Simulation summary

formula; space group; case; functional; remark; result
rhombohedral Cs2Ba2SrO4; R-3m, #166; -; r2SCAN+rVV10; -; incompressibility 35 GPa
orthorhombic Hf6MnOs5; Immm, #71; -; r2SCAN; -; incompressibility 225 GPa
monoclinic SrLa7Cr4Ru4O24; Pm, #6; -; r2SCAN; -; "density 7.06 g/cm3; energy relative to the most stable decomposition products 19 meV atom⁻¹; cohesive energy 6.16 eV per atom; density of states at the Fermi level 0.14 per eV per atom"
triclinic CuNbO3; P-1, #2; -; r2SCAN; -; enthalpy of formation -2.13 eV per atom
rhombohedral Lu15BiO24; R-3, #148; -; HSE06; -; "calculated Eg (direct) 4.37 eV; calculated fundamental gap including spin–orbit effects 3.96 eV"
monoclinic MgZnGaSbN4; Pc, #7; -; r2SCAN; -; r2SCAN-calculated ε_inf 5.64
Sr2Sc3Ge4; Pnma; -; r2SCAN; the magnetic order is undecided; "largest atomic magnetic moment 0.20 Bohr magnetons; net magnetization 0.00 T; abs(P(EF)) 0.00 %; energy change from FM to the most stable non-FM ordering -3 meV per magnetic atom"
tetragonal Np4Te5; I4/m, #87; -; r2SCAN; -; enthalpy of formation -1.39 eV per atom
Cs2PbTiO4; R-3m; -; r2SCAN; -; r2SCAN-calculated ε_inf 3.31
SrO2; I4/mcm; -; HSE06; -; calculated band gap 4.57 eV
hexagonal Mg5Ti3O8; P-6m2, #187; (10-10) surface; r2SCAN; may be polar; surface energy per unit area 1.52 J m⁻²
CaYZrSb3; Imm2; -; r2SCAN; -; "density 5.65 g/cm3; energy relative to the most stable decomposition products 38 meV atom⁻¹; cohesive energy 4.35 eV per atom; density of states at the Fermi level 0.14 per eV per atom"
monoclinic BaTiW29Al4Ge2B32; P2/m, #10; -; r2SCAN; -; enthalpy of formation -0.39 eV per atom
hexagonal Lu3Zr2Bi3; P6_3/mcm, #193; -; r2SCAN+rVV10; -; "density 11.03 g/cm3; energy relative to the most stable decomposition products 42 meV atom⁻¹; cohesive energy 4.83 eV per atom; density of states at the Fermi level 0.40 per eV per atom"
tetragonal NaCuIn2S4; I-42m, #121; -; PBEsol; -; volume per atom 23.3 A^3/atom
cubic Ba4Te3; Pm-3m, #221; -; r2SCAN+rVV10; -; total magnetic moment per atom 0.00 μB per atom
monoclinic Ag11Be2Al11Te24; C2, #5; (101) surface; r2SCAN; -; surface energy per unit area 0.45 J m⁻²
CaTa2O4; Pmm2; (010) surface; r2SCAN; may be polar; surface energy per unit area 1.91 J m⁻²
trigonal SmAgTe2; P3m1, #156; -; r2SCAN+rVV10; 4f moments left out; total magnetic moment per atom 0.00 μB per atom
beta-CaB4O7; -; -; r2SCAN; -; total magnetic moment per atom 0.00 μB per atom
triclinic Cs2Ni5Al2V2O14; P-1, #2; -; r2SCAN+U+rVV10; -; volume per atom 13.1 A^3/atom
orthorhombic ScVO4; Cmcm, #63; -; r2SCAN; -; "G 50 GPa; Young's modulus E 128 GPa"
Li2Ba2Mg2Al2GeSiN8; P1; -; r2SCAN; -; r2SCAN-calculated ε_inf 5.03
trigonal Ca3CdO4; P-3m1, #164; -; r2SCAN+rVV10; -; "density 4.58 g/cm3; energy relative to the most stable decomposition products 9 meV atom⁻¹; cohesive energy 5.21 eV per atom"